Compound & Symmetry & Case & Functional & Total magnetic moment change ΔM upon vacancy formation [μB] \\
\hline
Ba$_3$Nb$_4$O$_{12}$ (barium niobium oxide) & #229 & neutral oxygen-site vacancy (V$_{\mathrm{O}}$) & r²SCAN & 1.11 \\
K$_2$PdSe$_2$ (potassium palladium selenide) & #71 & neutral selenium-site vacancy (V$_{\mathrm{Se}}$) & r²SCAN & 0.00 \\
AgMg$_2$AlTe$_4$ (silver magnesium aluminum telluride) & #121 & neutral tellurium-site vacancy (V$_{\mathrm{Te}}$) & r2SCAN+rVV10 & 0.00 \\
Sr$_6$HfO$_8$ (strontium hafnium oxide) & #225 & neutral oxygen-site vacancy (V$_{\mathrm{O}}$) & r²SCAN & 0.00 \\
PbTiO4 & P4/n & neutral Ti vacancy & r2SCAN+rVV10 & 2 \\
Ir3Zn5 & Cmmm & neutral Zn vacancy & r²SCAN & 0.00 \\
AgSbTe & #62 & neutral silver-site vacancy (V$_{\mathrm{Ag}}$) & r²SCAN & 0.00 \\
Cu$_2$BeGeS$_4$ & #82 & neutral copper-site vacancy (V$_{\mathrm{Cu}}$) & r²SCAN & 0.00 \\
Sr$_3$GeO$_5$ & #108 & neutral oxygen-site vacancy (V$_{\mathrm{O}}$) & r²SCAN & 0.00 \\
α-Fe2O3 & R-3c & neutral Fe vacancy & r2SCAN+U & 2 \\
Cu$_2$ZnSiTe$_4$ & #82 & neutral silicon-site vacancy (V$_{\mathrm{Si}}$) & r2SCAN+rVV10 & 0.00 \\
La$_3$Pd$_4$Zn$_4$ intermetallic & #71 & neutral lanthanum-site vacancy (V$_{\mathrm{La}}$) & r²SCAN & 0.00 \\
CaAgZn intermetallic & #12 & neutral calcium-site vacancy (V$_{\mathrm{Ca}}$) & r²SCAN & 0.00 \\
Li$_2$Sn$_2$S$_3$ (lithium tin sulfide) & #12 & neutral tin-site vacancy (V$_{\mathrm{Sn}}$) & r2SCAN+rVV10 & 0.00 \\
Hf$_3$ZrN$_3$ (hafnium zirconium nitride) & #217 & neutral nitrogen-site vacancy (V$_{\mathrm{N}}$) & r²SCAN & -2.79 \\
BiCd$_2$VO$_6$ (bismuth cadmium vanadium oxide) & #36 & neutral oxygen-site vacancy (v$_{\mathrm{O}}$) & r²SCAN & 0.00 \\
ScMoO$_4$ (scandium molybdenum oxide) & #60 & neutral oxygen-site vacancy (V$_{\mathrm{O}}$) & r²SCAN & 0.00 \\
CdZn$_2$Te$_3$ (cadmium zinc telluride) & #9 & neutral cadmium-site vacancy (V$_{\mathrm{Cd}}$) & r2SCAN+rVV10 & 0.00 \\
alpha-MnMoO4 & C2/m & neutral Mn vacancy & r2SCAN+U & 3 \\
Zn$_5$SeS$_4$ & #82 & neutral zinc-site vacancy (V$_{\mathrm{Zn}}$) & r2SCAN+rVV10 & 1.06 \\
ZrSn2Se4 & Pbam & neutral Se vacancy & r2SCAN+rVV10 & 0.00 \\
MgScAlO4 & P2/m & neutral O vacancy & HSE06 & 0.00 \\
BaVO$_3$ (barium vanadium oxide) & #221 & neutral oxygen-site vacancy (v$_{\mathrm{O}}$) & r²SCAN & 2 \\
Li$_2$ZrTeO$_6$ & #146 & neutral oxygen-site vacancy (V$_{\mathrm{O}}$) & HSE06 & 0.00 \\